{"compound": "Si: the Si(001) surface with 1 B, 1 P and 1 H added, and 1 Si removed, structure 7ea273", "method": "PBEsol", "energy from the start [eV]": -0.45}